Computed values

Al1 Ir1 Li1 Nb1 (F-43m) | MACE-MPA-0+D3(BJ) (machine-learned potential) | bulk modulus: 194 GPa
Au3 Ba1 Ge1 (C2/m), zinc substituting for gold (4-fold site), 1 in 18 | DFT (PBEsol) | density of states within about 0.4 eV of the Fermi level: 0.381 states/eV per atom
Cs1 Cu4 Se3 (P4/mmm), neutral selenium-site vacancy (4-fold site), 32-atom cell | SOGGA | density of states within about 0.4 eV of the Fermi level: 0.397 states/eV per atom
As1 Ga5 In3 P7 (Cm), neutral phosphorus antisite on the gallium site (site 2 of 5), 32-atom cell, from the pure elements | DFT (PBEsol) (remark: doubtful: it relaxed to a cell whose proportions differ from the given one's by over 8%) | formation energy: 2.02 eV
Nb1 Sn1 Y1 (P4/nmm), (100) face, 4.2 Å film | MACE-MPA-0 (machine-learned potential) | surface energy: 1.26 J/m²
VMoF6 (R-3), neutral Mo-on-V antisite, 32-atom cell | DFT-LDA (remark: doubtful) | calculated widest gap near the Fermi level: 0.301 eV | calculated gap between filled and empty levels: 0.000 eV
Cr3 V1 (Cmcm) | DFT (PBEsol) | density of states within about 0.2 eV of the Fermi level: 0.547 states/eV per atom | shear modulus (Hill average): 109.8 GPa | Young's modulus (Hill average): 289.0 GPa | Poisson's ratio (Hill average): 0.316 | longitudinal speed of sound in a polycrystal: 7.392 km/s | transverse speed of sound in a polycrystal: 3.837 km/s
Ca4Cu (Pm-3m), neutral O interstitial, 40-atom cell | HSE06 hybrid DFT (remark: doubtful) | density of states within about 0.4 eV of the Fermi level: 0.721 states/eV per atom
Au6 Cu5 Ni1 (Immm) | r2SCAN meta-GGA | lattice constant a: 4.055 Å | lattice constant b: 7.034 Å | lattice constant c: 12.13 Å | density: 14.96 g/cm³ | mean distance to the nearest neighbour: 2.670 Å | shortest distance between two atoms: 2.662 Å
Ba1 In2 Te4 (Cccm), bismuth substituting for tellurium (site 1 of 2), 1 in 16 | HLE17 | net spin moment of the cell: 1 μB | largest spin moment on one atom: 0.443 μB
Al1 Li2 Se4 Tl1 (I-4), neutral thallium-site vacancy, 40-atom cell | DFT (PBEsol) | net spin moment of the cell: 1 μB | largest spin moment on one atom: 0.254 μB
Hf2 Ta1 Te6 (C2/m) | BEEF-vdW (remark: doubtful: it includes the strain energy of another functional's geometry) | formation energy: -0.59 eV per atom
Cd8 Lu1 S9 (R3m), far pair | HSE06 hybrid DFT (remark: doubtful: it includes the strain energy of another functional's geometry) | interaction energy of the pair (negative for attraction): 0.452 eV
Cd1 Cs1 K1 Pb1 (Ama2) | DFT (PBEsol) | shear modulus (Hill average): 5.50 GPa | Young's modulus (Hill average): 14.37 GPa | Poisson's ratio (Hill average): 0.305
Cu4Zn2SnGeSe8 (C2) | PBEsol+D3(BJ) (remark: doubtful: it includes the strain energy of another functional's geometry) | formation energy: -0.28 eV per atom
P1 Pt3 Y1 (I4mm), (100) face, 7.9 Å film | HSE06 hybrid DFT | work function: 4.08 eV